Simulation summary

| compound | symmetry | method | result |
|---|---|---|---|
| VS2 | #166 | r2SCAN+rVV10 | shear modulus 11 GPa; tensile modulus 28 GPa |
| Mg2Zn2Ta2O9 | #165 | HSE | calculated smallest direct gap 5.72 eV |